Calculated properties

wet-chemical oxidation of the Ge-H bond in Ge(GeH3)3-H (cluster model for Ge) with aqueous PAA (peracetic acid), 3 further explicit waters, etchant at 1 mol/L, one-step oxidation / r2SCAN-D4/SMD//B3LYP-D4 (remark: this method missed its lab check; the change with temperature is unreliable; B3LYP-D4 and ωB97M-V disagree, so the saddle may be misplaced; ωB97M-V's barriers for Ge and SiGe are far above those from measured etch rates) / per-bond log10 TST rate (rate in s⁻¹) for 1 M etchant at T = 80 °C 2.9
amorphous In-Zn oxide (In:Zn = 1:3), O atom (bonded to 2 In and 2 Zn; 3.51 Å from the defect) at interstitial H (charge -1; as a hydroxyl; nearest metals Zn at 2.3 Å, Zn at 2.4 Å, Zn at 2.5 Å, Zn at 2.7 Å and Zn at 2.9 Å) / HSE06 on r2SCAN geometries (remark: such values missed their lab check; a learned potential made the glass; it may ionize in a larger cell; metals trap two of the electrons, and in HSE06 such forms are almost never as stable as charge +1; includes a lasting rearrangement of the glass) / NQCC C_Q for ¹⁷O 1.79 MHz
5 ML film of MoS2 with layer sequence (AbA)(BcB)(CaC)(AbA)(BcB), sites lettered from the bottom, anions in capitals / rev-vdW-DF2 (remark: not checked against measurements) / out-of-plane distance between the interfacial atomic planes of layers 1 and 2 from the bottom 3.019 Å / out-of-plane distance between the interfacial atomic planes of layers 2 and 3 from the bottom 3.018 Å / out-of-plane distance between the interfacial atomic planes of layers 3 and 4 from the bottom 3.018 Å / out-of-plane distance between the interfacial atomic planes of layers 4 and 5 from the bottom 3.019 Å
monoclinic hafnium oxide (space group No. 14), La at the Hf position adjacent to an O-site vacancy, charge 0, spin 1/2, on the O site with 3 Hf at a mean 2.08 Å, about C1 symmetry, nucleus: Hf with 6 O at 2.01 to 2.24 Å, 3.57 Å from the atom with the most spin / r2SCAN on HSE06 geometries (remark: hardly checked against measurements for such a metal; the orbital term is left out, and may be large; the isotropic part lacks core polarization) / A_iso(¹⁷⁷Hf) 111 MHz / dipolar ¹⁷⁷Hf hyperfine coupling constant T (A∥ = a_iso + 2T) 12.2 MHz
amorphous InGaZnO4 with 6.9 OH/nm², inhibitor layer of butanethiol (bound by BuSH + OH* → C4H9S* + H2O), 1.16 nm² cell, 0.9 molecules per nm² / r2SCAN+rVV10 (remark: one patch of a glass that a learned potential made; the slab has a lower form) / energy of the highest occupied electronic state of the slab with respect to the vacuum level -5.82 eV / lowest unoccupied level of the slab relative to vacuum -3.94 eV
gas-phase ion-pair formation e⁻ + SnH2(OMe) → SnH2⁻ + OCH3⁺ (rearranged) + e⁻ / CCSD(T)//ωB97X-D3(BJ) (remark: not checked against measurements) / Eth (thermochemical, 0 K) 8.17 eV
hexagonal lanthanum oxide, Mn at the La position, net spin 3 μB at charge +1 and 4 μB at charge 0, in a metastable form at charge 0 / HSE (remark: one charge is never the lowest (negative U); such energies were too low in their lab check) / photon energy of vertical emission on electron capture at charge +1, if radiative 1.91 eV / vertical electron photoionization energy of the defect in charge state 0 5.03 eV
reaction Al(N(CH3)2)3* → Al(N(CH3)2)2* + N(CH3)2* on Al-terminated Al3Ti(110) / r2SCAN+rVV10//rev-vdW-DF2 (remark: this method puts whole depositions too far uphill) / reaction energy E_rxn, non-interacting separate adsorbates -0.44 eV
reaction Ir(MeCp)(cod)* + H* → Ir(cod)* + MeCpH* on Ir(111), MeCpH: 1-methylcyclopentadiene, cod: 1,5-cyclooctadiene / harmonic transition-state theory on r2SCAN+rVV10//rev-vdW-DF2 (remark: the same calculation in rev-vdW-DF2 missed its lab check on barriers; the saddle is only one stage's, and another may be higher; DFT didn't follow the whole path) / log10 k_fwd (s⁻¹ per site, unit coverages) at 200 °C 3.5 / log10 k_fwd (s⁻¹ per site, unit coverages) at 300 °C 5.1 / log10 k_fwd (s⁻¹ per site, unit coverages) at 400 °C 6.2 / log₁₀(k_−1/s⁻¹), reverse step, per site with θ = 1 for each reacting adsorbate, T = 300 °C -16.4
pentatitanium trisilicide (space group No. 193), vacancy-mediated migration of Zn, on Ti's site, paired with a vacancy of Ti / r²SCAN (remark: this method missed its lab check) / Q at fixed vacancy concentration 2.35 eV
dimerized Si(100)-(2×1) surface saturated with one H atom per dimer atom, reaction Si-H* + Ru(dmpd)2 → Si-Ru(dmpd)* + Hdmpd (with further changes of bonds; Ru(dmpd)2 = bis(2,4-dimethylpentadienyl)ruthenium), 1.18 nm² cell, gas at 10 Pa / transition-state theory on HSE06-D3(BJ)//r2SCAN+rVV10 (remark: r2SCAN+rVV10 missed its lab check on sticking probabilities; a lower path may exist; crowded by its periodic images; other bonds change too; the saddle may be that of another motion; with estimated vibrations) / log10 of net reaction events per site per second at 150 °C, disregarding competing reactions -13.6 / log10 of net reaction events per site per second at 250 °C, disregarding competing reactions -11.7 / log10 of net reaction events per site per second at 350 °C, disregarding competing reactions -10.4 / log10 of net reaction events per site per second at 450 °C, disregarding competing reactions -9.4
an adlayer of AlCl on Al/Ni-terminated NiAl(110), 0.94 nm² cell / optB88-vdW//rev-vdW-DF2 (remark: not checked against measurements; lies above a mixture of thinner and denser layers in rev-vdW-DF2) / average adsorption energy per adsorbate at a coverage of 3.2 nm⁻² (negative if bound) -2.30 eV / average adsorption energy per adsorbate at a coverage of 4.3 nm⁻² (negative if bound) -2.33 eV / average adsorption energy per adsorbate at a coverage of 5.3 nm⁻² (negative if bound) -2.33 eV
an isolated pair of neutral N and Cd atoms, lowest electronic state found / scalar-relativistic r2SCAN / highest occupied orbital eigenvalue εH at 1.6 Å -5.22 eV / highest occupied orbital eigenvalue εH at 1.8 Å -4.94 eV / highest occupied orbital eigenvalue εH at 2 Å -5.17 eV / highest occupied orbital eigenvalue εH at 2.2 Å -5.37 eV
amorphous HfO2 on an amorphous SiO2 substrate, O atom (bonded to 2 Si at 1.63 Å with an angle of 130°; 5.9 Å into the amorphous SiO2 from the interface) in a stack / HSE (remark: one small model of the interface) / q_IAO(O) in the ground state -0.91 e
Sn + Ir system (two neutral atoms in free space), lowest electronic state found, relative to the separate atoms / scalar-relativistic PBE0 (remark: not checked against measurements) / energy relative to the separated atoms at R = 0.9 Å 477.3 eV / energy relative to the separated atoms at R = 1 Å 301.8 eV
gaseous SeCl(NH2), name: amidochloroselenium / ωB97M-V//ωB97X-D3(BJ) / weight of Se-centered 4p orbitals in the vertical-ionization hole orbital 77 % / weight of Cl-centered 3p orbitals in the vertical-ionization hole orbital 20 % / r_rms of the orbital vacated on vertical ionisation 1.6 Å
L10 PtZn (space group No. 123) / TASK (remark: not checked against measurements) / ballistic-limit conductance per cross-sectional area, current crossing the (001) plane 0.846 ×10¹⁵ S/m² / ballistic-limit conductance per cross-sectional area, current crossing the (100) plane 0.662 ×10¹⁵ S/m² / ballistic-limit conductance per cross-sectional area, current crossing the (110) plane 0.611 ×10¹⁵ S/m² / ballistic-limit conductance per cross-sectional area, current crossing the (101) plane 0.718 ×10¹⁵ S/m² / ballistic-limit conductance per cross-sectional area, current crossing the (111) plane 0.676 ×10¹⁵ S/m² / direction-averaged specific Sharvin conductance 0.701 ×10¹⁵ S/m²
SiO2 on Si(111), O atom (bonded to 2 Si at 1.60 to 1.65 Å with an angle of 151°; 3.9 Å from the defect's centre; 0.9 Å into the amorphous SiO2 from the interface) at a Si dangling bond (backed by three Si, a centre of the Pb family) (charge 0; spin moment 1 μB; 0.8 Å into the Si from the interface) in a stack / r2SCAN ΔSCF on HSE06 geometries (remark: atoms' shifts narrowly missed their lab check; one small model of the interface; the mean of any spin-split line) / O 1s BE shift vs. the same atom without the defect -0.01 eV
polar orthorhombic ZrO2 (space group 29) with cation-site Ba at 3.12% and compensating O vacancies on 1.56% of the O sublattice, clamped to the polar phase's (111) plane at +2% biaxial strain, in its own lowest orientation, one quasi-random Zr31BaO63 cell / GGA-PBEsol (remark: not checked against measurements) / energy relative to the polar orthorhombic Pca2_1 film 0.0 meV per formula unit
gaseous hexacarbonylchromium (Cr(CO)6), C atom (bonded to O and Cr; one of 6 alike), isolated molecule / r2SCAN ΔSCF on r2SCAN+rVV10 geometries / C 1s XPS binding energy on the vacuum scale with single-line experimental calibration 293.56 eV / C 1s binding energy shift relative to C bonded to 4 H in gas-phase CH4 2.72 eV / initial-state C 1s chemical shift referenced to C bonded to 4 H atoms in the free CH4 molecule 4.21 eV / screening contribution to the C 1s binding energy shift with respect to C bound to 4 H atoms in gaseous CH4 -1.49 eV
O vacancy near the amorphous SiO2/amorphous InGaZnO4 interface (model 2), 1.8 Å into the amorphous SiO2 from interface 1, total charge 0, reaction: Si-Si + HF → Si-F + H-Si / RPBE (remark: one path at one site in one model; may include a change elsewhere in the stack; not checked against measurements) / saddle-point energy relative to the neutral site and HF at infinite separation 1.37 eV / EFS − E(site⁰) − E(HF, gas) -1.64 eV
amorphous Al2O3 with 7.2 OH per nm², reaction O-H* + AlMe2(OiPr) → O-AlMe(OiPr)* + CH4 (AlMe2(OiPr) = isopropoxodimethylaluminium) at a full inhibitor layer of (dimethylamino)trimethylsilane (bound by SiMe3(NMe2) + H* → SiC3H9* + C2H7N; 2.7 per nm²), less one molecule per cell,, 1.11 nm² cell / ωB97M-V//r2SCAN+rVV10 (remark: not checked against measurements; one patch of a glass that a learned potential made; the slab has a lower form) / energy of the transition state with respect to the separated reactants -1.63 eV / surface reaction barrier starting from the adsorbed state 0.80 eV / shift of the transition-state energy by the inhibitor, inhibited less uninhibited surface, each at its best site 0.10 eV / final-state energy with products adsorbed, relative to reactants at infinite separation -2.81 eV / ΔE_rxn (separated reactants → separated products) -3.69 eV
amorphous In-Ga-Zn oxide (In:Ga:Zn = 1:3:6), Ga atom (with a share of the trapped electrons; neighbours O at 1.82, 1.90 and 1.91 Å; nearest metal Ga at 2.35 Å; 6.42 Å from the defect) at interstitial H (charge -1; as a hydroxyl; nearest metals Zn at 2.3 Å, Zn at 2.4 Å, Ga at 2.4 Å, Zn at 2.7 Å and Zn at 2.9 Å) / HSE06 ΔSCF on r2SCAN geometries (remark: not checked against measurements; a learned potential made the glass; metals trap two of the electrons, and in HSE06 such forms are almost never as stable as charge +1; without the cell's charged background, about 0.2 eV higher per unit of positive charge) / Ga 2p core-level shift (CLS) from the mean Ga binding energy in the pristine film -0.40 eV
gaseous BH(NMe2), name: (dimethylamido)hydridoboron / ωB97X-D3(BJ) / zero-point energy EZP 2.570 eV